At the PBEsol+U level, ilmenite CoMnO3 shows a frequency ω of the strongest infrared-active mode of 508 1/cm, an intensity of the strongest IR band of 2473 km/mol, a sum of infrared (IR) band intensities of 4017 km/mol and a highest LO frequency of the IR-active modes of 651 1/cm.
At the r²SCAN level, Cu3ScS3 in R-3 (at a temperature of 300 K) shows a 100 × F_cubic/F_harmonic at classical thermal displacements of 26, a percentage contribution of four-phonon processes to the scattering of heat-carrying phonons of 17 and an off-diagonal contribution to lattice thermal conductivity in percent of 22.
At the HSE level, VSb(PO4)2 in P21/m shows an ε∞ of 3.34, a RI of 1.83, a linear birefringence of 0.171, a sub-bandgap reflectance of 0.086 and an electronic contribution to the polarizability of 16.3 Å³ per formula unit.
According to HSE, In3GaO6 in Ia-3 has an ε∞ of 4.02, a RI of 2.00, a linear birefringence of 0.000, a sub-bandgap reflectance of 0.112 and an electronic contribution to the polarizability of 14.7 Å³ per formula unit.